According to hybrid DFT (HSE06), Li10SiP2Se12 (#105) (under uniaxial strain of -1% in the [100] direction) (remark: doubtful) has a hole effective mass m_h* harmonically averaged over directions of 2.640 mₑ.
According to DFT (r2SCAN), germanium diselenide (#122) has a hole effective mass m_h* harmonically averaged over directions of 0.504 mₑ.
At the DFT-PBEsol level, Al4SnSiTe2 (I-4) shows a hole effective mass m_h* harmonically averaged over directions of 0.210 mₑ.
According to MS-B86bl, HgPbSSe (#156) has a hole effective mass m_h* harmonically averaged over directions of 0.656 mₑ.
According to r²SCAN+D3(BJ), CH4N2Se (#113) (remark: doubtful) has a hole effective mass m_h* harmonically averaged over directions of 2.163 mₑ.
According to r²SCAN-L, chlorine (#61) (P = 4 GPa) has a hole effective mass m_h* harmonically averaged over directions of 2.150 mₑ.
According to DFT-PBEsol, Sr2In2S5 (Ima2) has a hole effective mass m_h* harmonically averaged over directions of 0.471 mₑ.
According to HSE06+D3, C6H8B2O4 (#2) (+1.2% (010) biaxial strain) (remark: doubtful) has a hole effective mass m_h* harmonically averaged over directions of 1.607 mₑ.
At the DFT (LDA) level, C7H8Cl2O4 (#5) (P = 2 GPa) (remark: doubtful) shows a hole effective mass m_h* harmonically averaged over directions of 6.914 mₑ.
According to EV93, Ag2SiSe3 (#36) has a hole effective mass m_h* harmonically averaged over directions of 0.800 mₑ.
According to rev-vdW-DF2, As4Te3S3 (#8) (remark: doubtful) has a hole effective mass m_h* harmonically averaged over directions of 0.838 mₑ.
At the r²SCAN+D3(BJ) level, 3R-gallium selenide shows a hole effective mass m_h* harmonically averaged over directions of 0.315 mₑ. As measured, GaSe (phase not stated) has a hole mass of 0.5 m_e (density-of-states, approximate value, p-type, Hall constant).
At the optPBE-vdW level, antiferroelectric PZO (+3% (001) biaxial strain) shows a hole effective mass m_h* harmonically averaged over directions of 0.734 mₑ.
At the DFT-PBEsol level, AgCaTeF (#129) (+1% [001] uniaxial strain, lateral dimensions fixed) (remark: doubtful) shows a hole effective mass m_h* harmonically averaged over directions of 0.406 mₑ.
According to HISS, C2N2O6S2 (#15) (remark: doubtful) has a hole effective mass m_h* harmonically averaged over directions of 7.608 mₑ.
According to hybrid DFT (HSE06), alpha-quartz germania (#152) (remark: doubtful) has a hole effective mass m_h* harmonically averaged over directions of 3.917 mₑ.
According to TASK, calcium orthostannate (#139) has a hole effective mass m_h* harmonically averaged over directions of 1.303 mₑ.
According to hybrid DFT (HSE06), Li6PO5Br (F-43m) (+1% biaxial strain in the (001) plane) (remark: doubtful) has a hole effective mass m_h* harmonically averaged over directions of 2.515 mₑ.
According to DFT (r2SCAN), SnAg2BeSe4 (#82) has a hole effective mass m_h* harmonically averaged over directions of 0.342 mₑ.
According to GLLB-SC, Y2SnTe4 (Cm) (at 1 GPa) has a hole effective mass m_h* harmonically averaged over directions of 0.686 mₑ.
At the DFT-PBEsol level, Mn2Ag2NiO6 (#146) shows a hole effective mass m_h* harmonically averaged over directions of 5.277 mₑ and a largest atomic spin magnetic moment of 2.678 μ_B.
According to M06-SX, thiourea (#18) (P = 0.5 GPa) (remark: doubtful) has a hole effective mass m_h* harmonically averaged over directions of 1.390 mₑ.
At the hybrid DFT (HSE06) level, Ag2ScNaCl6 (#146) (P = 6 GPa) (remark: doubtful) shows a hole effective mass m_h* harmonically averaged over directions of 4.522 mₑ.
At the mTASK level, Mo2W2Se3Te5 (#8) (P = 8 GPa) shows a hole effective mass m_h* harmonically averaged over directions of 0.916 mₑ.